Calculated properties

SnGe3O8 (Cmmm, No. 65); r2SCAN; shear modulus of elasticity: 131 GPa; tensile modulus: 331 GPa
AlC2P (P-4m2, No. 115); r2SCAN; shear modulus of elasticity: 170 GPa; tensile modulus: 402 GPa
HoBO3 (R-3c, No. 167); r2SCAN; shear modulus of elasticity: 63 GPa; tensile modulus: 168 GPa
AgCuZnAlSe4 (I-4, No. 82); r2SCAN+rVV10; shear modulus of elasticity: 18 GPa; tensile modulus: 48 GPa
GeTeO5 (C2/c); r2SCAN; shear modulus of elasticity: 48 GPa; tensile modulus: 122 GPa
Zn2CoMn9N12 (P3m1, No. 156); r2SCAN; shear modulus of elasticity: 43 GPa; tensile modulus: 118 GPa
RbK2Au3P2 (R-3m, No. 166); r2SCAN+rVV10; shear modulus of elasticity: 12 GPa; tensile modulus: 33 GPa
In6HfS8 (Fm-3m, No. 225); r2SCAN+rVV10; shear modulus of elasticity: 8 GPa; tensile modulus: 23 GPa
Mg4MnO5 (I4/m, No. 87); r2SCAN+U; shear modulus of elasticity: 116 GPa; tensile modulus: 281 GPa
Sc2Cd2O (P-3m1); r2SCAN+rVV10; shear modulus of elasticity: 52 GPa; tensile modulus: 132 GPa
PbSn2GeTe4 (Pm, No. 6); r2SCAN+rVV10; shear modulus of elasticity: 16 GPa; tensile modulus: 39 GPa
PtAl4 (C2/m); r2SCAN; shear modulus of elasticity: 71 GPa; tensile modulus: 177 GPa